{"compound": "Ca₃NiMnO₆", "space_group": "R-3c, rhombohedral", "system": "-3.6% biaxial strain in the (11-20) plane", "method": "PBEsol", "remark": "not the ground state", "net moment [μB per atom]": 0.45}
{"compound": "Cu₄ZnCdSn₂S₈", "space_group": "C2, monoclinic", "system": "+2% biaxial strain in the (001) plane, other dimensions held", "method": "PET-OMat-S (machine-learned potential)", "energy relative to the unstrained cell [meV/atom]": 7.468, "mean in-plane stress, positive in tension [GPa]": 2.735}
{"compound": "ZrCrSb", "space_group": "Pnma", "method": "MACE-MPA-0 (machine-learned potential)", "bulk modulus [GPa]": 109}
{"compound": "NbW₄PtAl₂", "space_group": "Pm, monoclinic", "method": "rVV10", "energy of formation [eV per atom]": -0.06}
{"compound": "MnPtFe₆", "space_group": "P-6m2, hexagonal", "method": "HSE06", "calculated band gap [eV]": 0.00}
{"compound": "Ba₃Ti₂O₇", "space_group": "Imm2, orthorhombic", "system": "-3% biaxial strain in the (010) plane", "method": "rigid-ion Morse (force field)", "remark": "doubtful", "energy relative to the unstrained cell [meV/atom]": 16.56, "mean in-plane stress, positive in tension [GPa]": -6.555}
{"compound": "Hf₃TiP₄", "space_group": "P-3m1, trigonal", "method": "HSE06", "remark": "doubtful: it includes the strain energy of another functional's geometry", "energy of formation [eV per atom]": -1.40}
{"compound": "BaSr2Cd3O6", "space_group": "C2", "method": "B3LYP", "calculated smallest direct gap [eV]": 3.198}